Calculated properties

According to ωB97M-V//r2SCAN+rVV10 with a CCSD(T) cluster correction, the reaction SiCl2(g) + Cl* → SiCl3* (insertion in a surface bond) at a surface Si atom on chlorine-terminated Si(001)-2×1 surface, in-plane strain −3.0% (positive = tensile) (cell cross-section 2.22 nm² parallel to the surface) (remark: not checked against measurements) has a reactant adsorption energy (negative if bound) of -0.30 eV and an energy of the product relative to the separated reactants of -1.39 eV.
At the ωB97M-V//r2SCAN+rVV10 with a CCSD(T) cluster correction level, the etch step (*NH)3SiF + HF(g) → (*NH)2SiF2 + *NH2 (HF breaking the Si-N back bond; NH in place of three of the site's O neighbours) on hydroxylated α-cristobalite SiO2(101) with 4.9 single silanols per nm² (simulation cell with a 1.63 nm² cross-section parallel to the surface) (remark: not checked against measurements) shows a reactant adsorption energy before reaction (negative means binding) of -0.61 eV and an E(product) − E(separated reactants) of -0.48 eV.
According to RPBE//r2SCAN+rVV10, the reaction HfCl4 → HfCl3* + Cl* (dissociative adsorption) on GaN(10-10) clean surface (cell cross-section 0.99 nm² parallel to the surface) (remark: not checked against measurements) has a reactant adsorption energy (negative if bound) of -1.77 eV and an energy of the product relative to the separated reactants of -1.70 eV.
According to rev-vdW-DF2//r2SCAN+rVV10, the reaction N-SiH(NMe2)2* + NH3 → N-SiH(NH2)(NMe2)* + HNMe2 (co-reactant's ligand exchange; following N-H* + SiH(NMe2)3 → N-SiH(NMe2)2* + HNMe2; the grafted Si is bonded to one NH of the surface) on β-phase Si3N4(0001) with surface group densities of 6.0 nm⁻² (NH2) and 6.0 nm⁻² (NH) (cell cross-section 1.50 nm² parallel to the surface) (remark: not checked against measurements) has a reactant adsorption energy (negative if bound) of -0.36 eV, a reaction energy ΔE, separated reactants → separated products of 0.14 eV, an overall reaction energy at the best site found, separated reactants to separated products of 0.07 eV, an energy of the adsorbed products relative to the separated reactants, before desorption of -0.16 eV and an E_des (product) of 0.31 eV.
According to r2SCAN+rVV10, the reaction SiH2Cl2(g) → SiHCl2* + H* (dissociative adsorption) at neighbouring atoms of two dimers in one row (bare Ge and bare Ge) on clean Si(001)-(2×1) (cell cross-section 2.36 nm² parallel to the surface) (remark: not checked against measurements) has a reactant adsorption energy (negative if bound) of -0.45 eV.
At the ωB97M-V//r2SCAN+rVV10 level, the ligand transfer O* + Hacac → O-H* + acac*, which hands acac to a top Mg atom (originally bonded to 5 O) on clean MgO(100) surface (simulation cell with a 1.41 nm² cross-section parallel to the surface) (remark: not checked against measurements) shows a reactant adsorption energy before reaction (negative means binding) of -0.97 eV and an E(product) − E(separated reactants) of -1.46 eV.
At the HSE06-D3(BJ)//r2SCAN+rVV10 level, the reaction H2S(g) → SH* + H* (dissociative adsorption; SH goes to the In atom and H to the P atom) at two top atoms that surface each other across a trough (bare In and bare P) on clean (110) InP (calculated in a cell of 1.47 square nanometers) (remark: not checked against measurements) shows an E_ads before reaction (negative = bound) of -0.97 eV and an energy of reaction from isolated reactants to product of -1.03 eV.
At the r2SCAN+rVV10 level, the ligand transfer F* + AlCl(CH3)2 → CH3* + AlFCl(CH3), which hands CH3 to the added Al atom (originally bonded to 5 F; already with 2 CH3 in place of as many F) on α-AlF3(01-12) + 1 AlF3 (simulation cell with a 1.92 nm² cross-section parallel to the surface) (remark: not checked against measurements) shows a reactant adsorption energy before reaction (negative means binding) of -2.29 eV.
At the r2SCAN+rVV10 level, the reaction O-MoO2Cl* + H2O → O-MoO2(OH)* + HCl (co-reactant's ligand exchange; following O-H* + MoO2Cl2 → O-MoO2Cl* + HCl; the grafted Mo is bonded to two O of the surface) on hydroxylated monoclinic-phase HfO2 (-111), OH site density 2.3 per nm² terminal plus 2.3 per nm² bridging (cell cross-section 1.31 nm² parallel to the surface) (remark: not checked against measurements) shows a reactant adsorption energy (negative if bound) of -1.48 eV, a reaction energy ΔE, separated reactants → separated products of 0.28 eV, an energy of the adsorbed products relative to the separated reactants, before desorption of 0.00 eV and an E_des (product) of 0.28 eV.
At the RPBE//r2SCAN+rVV10 level, the reaction B2H6(g) → BH3* + BH3(g) (dissociative adsorption; one BH3 stays on the C atom) at the two atoms of one dimer (bare Si and bare C) on H-terminated Si(001)-(2×1) except at the reaction site (cell cross-section 2.36 nm² parallel to the surface) (remark: not checked against measurements) shows a reactant adsorption energy (negative if bound) of 0.12 eV.
According to r2SCAN+rVV10, the reaction O-H* + InEt3 → O-InEt2* + C2H6 (first ligand exchange) on hydroxylated β-Ga2O3 substrate, (010) face, OH site density 5.8 nm^-2 (terminal) and 5.8 nm^-2 (bridging) (cell cross-section 1.37 nm² parallel to the surface) (remark: not checked against measurements) has a reactant adsorption energy (negative if bound) of -1.34 eV, a reaction energy ΔE, separated reactants → separated products of -2.36 eV, an overall reaction energy at the best site found, separated reactants to separated products of -2.62 eV, an energy of the adsorbed products relative to the separated reactants, before desorption of -2.44 eV and an E_des (product) of 0.08 eV.
According to r2SCAN+rVV10, the ligand transfer F* + AlCl(CH3)2 → CH3* + AlFCl(CH3), which hands CH3 to a top Zr atom (originally bonded to 5 F and 3 O) on m-ZrO2(-111) fluorinated to 18.0 F per nm² (simulation cell with a 1.33 nm² cross-section parallel to the surface) (remark: not checked against measurements; the starting site has a lower form; the surface is metastable, as it has a lower form) has a reactant adsorption energy before reaction (negative means binding) of -1.45 eV, an overall reaction energy, separated reactants to separated products of 0.37 eV, a ΔE from separated reactants to adsorbed products, prior to desorption of -1.18 eV and a reaction energy of the product desorption step of 1.55 eV.